| compound | space group | case | method | remark | ω_max(Γ) [cm^-1] | observed |
|---|---|---|---|---|---|---|
| La3As2Bi | P-3m1 | - | HSE06 | without LO-TO splitting | 175 | - |
| tetragonal iron platinum | P4/mmm | on the lattice of TaPt | LDA | without LO-TO splitting | 136 | - |
| cubic Al3Ge | Pm-3m | - | LDA | without LO-TO splitting | 277 | - |
| tetragonal TaPd | P4/nmm | -3% biaxial strain in the (001) plane | GGA-PBEsol | without LO-TO splitting | 209 | - |
| cubic VSi | P2_13 | - | r²SCAN | without LO-TO splitting | 475 | - |
| Sn2GeSSe5 | P3m1 | +3.6% shear strain between [11-20] and [1-100] | r2SCAN+D3(BJ) | without LO-TO splitting | 330 | - |
| MgZn2-type Na2K | - | - | GGA-PBEsol | without LO-TO splitting | 146 | - |
| rhombohedral La2RuCu3 | R-3m | - | SevenNet-0 (machine-learned potential) | without LO-TO splitting | 168 | - |
| tetragonal KAuGe2 | P4/mmm | - | SevenNet-0 (machine-learned potential) | without LO-TO splitting | 341 | - |
| tetragonal RhPt | I4_1/amd | - | HISS | without LO-TO splitting | 226 | - |
| triclinic SiGeN2O | P1 | +1.5% biaxial strain in the (001) plane, other dimensions held | GGA-PBEsol | without LO-TO splitting | 919 | - |
| BaPtZn2Ge | I4mm | - | GGA-PBEsol | without LO-TO splitting | 188 | - |
| orthorhombic Rb4AlGa3Si2Ge2 | Imm2 | +1.6% uniaxial strain along [001] | r²SCAN | without LO-TO splitting | 429 | - |
| tetragonal AlB2N2P | I-4m2 | -1.5% uniaxial strain along [110] | GGA-PBEsol | without LO-TO splitting | 943 | - |
| BeO | P42/mnm | - | GGA-PBEsol | without LO-TO splitting | 967 | BeO (bromellite, P63mc): highest zone-centre phonon = 1097 cm⁻¹ (Raman) |
| CdBe4S2Se3 | R3m | - | r²SCAN | without LO-TO splitting | 632 | - |